Crystal, Symmetry, System, Theory, Remark, Surface formation energy [J/m2], expt.
(001)-oriented FeB4 surface, #58, slab thickness = 6.0 Å, r2SCAN, doubtful: it includes the strain energy of another functional's geometry, 2.62, -
(11-20)-oriented Ga3PAsSb surface, #156, slab thickness = 6.1 Å, PBE+D3(BJ), doubtful: it includes the strain energy of another functional's geometry, 0.80, -
Ni3Sn2, Pnma, "(001) surface, 4.1 Å film", r2SCAN, -, 1.24, -
(11-20)-oriented KCaCO3F surface, #187, slab thickness = 7.7 Å, LDA, doubtful: it includes the strain energy of another functional's geometry, 0.57, -
(100)-oriented Bi2Se3 surface, #62, slab thickness = 17.5 Å, r2SCAN, doubtful: it includes the strain energy of another functional's geometry, 0.07, -
Cs2O, R-3m, "(11-20) surface, 8.5 Å film", PET-OMAD-S (machine-learned potential), -, 0.15, -
PbCdS2, R-3m, "(10-10) surface, 5.8 Å film", PET-MAD-S 1.6 (machine-learned potential), -, 0.52, -
LiBC5, Amm2, "(010) surface, 7.6 Å film", PBEsol+D3(BJ), doubtful: it includes the strain energy of another functional's geometry, 3.83, -
(110)-oriented Rb2KScH6 surface, #225, slab thickness = 9.7 Å, PET-MAD-S 1.6 (machine-learned potential), -, 0.40, -
(11-20)-oriented Ru2NiCu surface, #166, slab thickness = 5.2 Å, PBE, -, 2.60, -
(100)-oriented PdSeS surface, #29, slab thickness = 5.8 Å, PBEsol, -, 0.40, -
(11-20)-oriented In2NAs surface, #156, slab thickness = 7.9 Å, PET-OMAD-S (machine-learned potential), -, 0.29, -
(10-10)-oriented wurtzite BP surface, #186, slab thickness = 5.5 Å, MACE-MPA-0 (machine-learned potential), -, 1.40, -
NaInSeTe, C2/m, "(100) surface, 12.0 Å film", PBEsol, -, 0.17, -
(010)-oriented InGaAl2P4 surface, #8, slab thickness = 7.9 Å, PBE, doubtful: it includes the strain energy of another functional's geometry, 0.74, -
(001)-oriented CuAl4 surface, #87, slab thickness = 3.9 Å, PBE, doubtful: it includes the strain energy of another functional's geometry, 0.97, -
ZrTiGe2Si2, C2, "(100) surface, 6.6 Å film", r2SCAN, -, 1.58, -
(110)-oriented B20 NiSi surface, -, slab thickness = 9.5 Å, MACE-MPA-0 (machine-learned potential), -, 1.40, -
(11-20)-oriented AlB2 surface, #191, slab thickness = 7.5 Å, PBE, -, 2.11, -
(010)-oriented AuAl surface, #11, slab thickness = 7.0 Å, PET-OMat-S (machine-learned potential), -, 0.96, -
Cs2ClI, R-3m, "(11-20) surface, 10.0 Å film", MACE-MPA-0 (machine-learned potential), -, 0.20, -
(010)-oriented TiSiO4 surface, #65, slab thickness = 12.5 Å, LDA, -, 1.29, -
(110)-oriented rock salt CdO surface, -, slab thickness = 9.9 Å, BLYP, doubtful: it includes the strain energy of another functional's geometry, 0.90, "CdO (Fm-3m): mean surface energy = 0.5 J/m² (rough surface enthalpy from heat of dissolution of powder, heat of solution calorimetry)"
(001)-oriented Cu surface, #225, slab thickness = 8.9 Å, MEAM (force field), -, 1.37, "Cu (Fm-3m): mean surface energy = 1.6 J/m² (solid just below melting point, approximate)"